DFT results

formula; system; theory; effective coordination number (ECN) of F; mean bond distance of F to its bonded neighbours [Å]
tetragonal (P42/nmc) HfO2 with Al on 6.25% of the cation sites and F on 3.12% of the anion sites; stress-free, one quasi-random Hf30Al2O62F2 cell; r²SCAN+rVV10; 1.8; 2.052